DFT results

Calculations on cubic NaTaO3 (P = 4 GPa) with r2SCAN+D3(BJ)-ATM+SOC (remark: doubtful) yield a hole mass (harmonic mean over directions) of 1.580 m_e.
Calculations on ScBiAl2O6 [P4/mmm] with DFT (LDA) (remark: doubtful) yield a hole mass (harmonic mean over directions) of 0.993 m_e.
Calculations on a freestanding sheet of ordered W0.5Mo0.5O3 (+2% equibiaxial in-plane strain) with DFT (PBEsol) yield a hole mass (harmonic mean over directions) of 1.244 m_e, an energy relative to the unstrained cell of 8.561 meV/atom and a mean in-plane stress, positive in tension of 4.009 N/m.
Calculations on Ga5PAs4 [R3m] (-1% biaxial strain in the (0001) plane) with DFT (PBEsol) yield a hole mass (harmonic mean over directions) of 0.086 m_e.
In experiments on unstrained CrSi2 (C40, P6222), the hole mass is 5 m_e (density-of-states, approximate). With DFT (PBE), we obtain for hexagonal CrSi2 (uniaxial strain ε = +2.4% along [0001]) a hole mass (harmonic mean over directions) of 1.173 m_e, an energy relative to the unstrained cell of 7.102 meV/atom and a uniaxial stress, positive in tension of 7.943 GPa.
With DFT (PBE), we obtain for CsPbCl2Br perovskite [P4/mmm, tetragonal] a hole mass (harmonic mean over directions) of 0.193 m_e, a shear modulus (Hill average) of 9.17 GPa, a Young's modulus (Hill average) of 23.94 GPa, an elastic constant C11 of 48.71 GPa and an elastic constant C12 of 8.12 GPa.
Calculations on MgCd2ZnO4 [Pm, monoclinic] with revTPSS yield a hole mass (harmonic mean over directions) of 0.361 m_e.
Calculations on MgHf2O5 [Cmcm, orthorhombic] (uniaxial strain ε = +2.25% along [001]) with DFT (PBE) (remark: doubtful) yield a hole mass (harmonic mean over directions) of 1.134 m_e.
With AM05, we obtain for CuAlTi2O6 [R3] (remark: doubtful) a hole mass (harmonic mean over directions) of 4.137 m_e.
With DFT (PBEsol), we obtain for LiCrTiO4 [Imma] (remark: doubtful) a hole mass (harmonic mean over directions) of 2.763 m_e.
Calculations on Ga4Cl7 [R-3m, rhombohedral] with DFT (PBEsol) yield a hole mass (harmonic mean over directions) of 2.609 m_e.
With LDA (VWN), we obtain for YBO3 [Pm-3m, cubic] a hole mass (harmonic mean over directions) of 0.737 m_e.
Calculations on RbTlSnF6 [P3m1, trigonal] (using the CsTlSnF6 cell parameters) with AM05 (remark: doubtful) yield a hole mass (harmonic mean over directions) of 2.931 m_e.
Calculations on ordered Hf0.5Ti0.5O2 [Pnc2, orthorhombic] ((001) in-plane biaxial strain of +2.4%, no out-of-plane cell relaxation) with LAK yield a hole mass (harmonic mean over directions) of 1.579 m_e.
Calculations on MgCaO2 [R-3m, rhombohedral] with GLLB-SC yield a hole mass (harmonic mean over directions) of 1.308 m_e.
Calculations on Ag2GaAlS4 [I-4] with DFT (PBEsol) yield a hole mass (harmonic mean over directions) of 0.516 m_e, a shear modulus (Hill average) of 21.49 GPa, a Young's modulus (Hill average) of 58.74 GPa, an elastic constant C11 of 94.73 GPa and an elastic constant C12 of 65.71 GPa.
In the lab, unstrained NiCl2 (CdCl2 type, R-3m) shows an ordered moment of 2.11 μB (for Ni). Calculations on CdCl2-type NiCl2 ((0001) in-plane biaxial strain of -2%) with vdW-DF-C09 yield a hole mass (harmonic mean over directions) of 1.146 m_e, a largest spin moment on one atom of 1.413 μB, an energy relative to the unstrained cell of 6.122 meV/atom and a mean in-plane stress, positive in tension of -2.679 GPa.
Calculations on ScInGa2O6 [R3, rhombohedral] (+3% [1-100]/[11-20] shear strain) with DFT (PBE) (remark: doubtful) yield a hole mass (harmonic mean over directions) of 1.873 m_e.
Calculations on Au2PbS3 [Cc, monoclinic] (uniaxial strain ε = +1% along [010]) with PBE+D3 yield a hole mass (harmonic mean over directions) of 0.380 m_e.
Calculations on a sheet of Bi2SeTe2 with DFT (r2SCAN) yield a hole mass (harmonic mean over directions) of 0.550 m_e.
Calculations on Zn3SSeTe [P3m1, trigonal] ((0001) in-plane biaxial strain of +1.5%, no out-of-plane cell relaxation) with DFT (PBE) yield a hole mass (harmonic mean over directions) of 0.199 m_e, an energy relative to the unstrained cell of 3.755 meV/atom and a mean in-plane stress, positive in tension of 1.780 GPa.
Calculations on Al8P7As [Pmm2] (+2% uniaxial strain along [010], other dimensions held) with DFT (PBE) yield a hole mass (harmonic mean over directions) of 0.333 m_e, an energy relative to the unstrained cell of 3.811 meV/atom and a uniaxial stress, positive in tension of 2.897 GPa.
Calculations on Sn4S7Se [P3m1] (+4.5% uniaxial strain along [0001]) with PBEsol+D3(BJ) yield a hole mass (harmonic mean over directions) of 0.507 m_e.
Measurements on InP (F-43m) find a hole mass of 0.6 m_e (298 K, density-of-states). Calculations on cubic InP [F-43m, cubic] with DFT (PBE) yield a hole mass (harmonic mean over directions) of 0.093 m_e.
With DFT (PBEsol), we obtain for Hf2ZrTiO8 [C222, orthorhombic] (remark: doubtful) a hole mass (harmonic mean over directions) of 2.888 m_e.
Calculations on Al8Te3Se3S2 [Pm, monoclinic] with PBE+D3 yield a hole mass (harmonic mean over directions) of 0.328 m_e.
Calculations on a freestanding sheet of HfSn3Se6S2 (+1.5% equibiaxial in-plane strain) with DFT (r2SCAN) (remark: doubtful) yield a hole mass (harmonic mean over directions) of 0.483 m_e.
With DFT (PBEsol), we obtain for rosiaite-type CaSb2O6 ((10-10) in-plane biaxial strain of +0.8%) (remark: doubtful) a hole mass (harmonic mean over directions) of 3.318 m_e.
With DFT (PBEsol), we obtain for CsPd2O3 [R-3m, rhombohedral] (remark: doubtful) a hole mass (harmonic mean over directions) of 1.026 m_e.
With DFT (PBEsol), we obtain for HfSi3O8 [Immm] a hole mass (harmonic mean over directions) of 1.529 m_e.
Calculations on Li2TaNbO6 [R3, rhombohedral] (+4.5% [1-100]/[11-20] shear strain) with GLLB-SC yield a hole mass (harmonic mean over directions) of 2.404 m_e.
Calculations on RbKH4N2 [Pm, monoclinic] with DFT (LDA) yield a hole mass (harmonic mean over directions) of 1.417 m_e.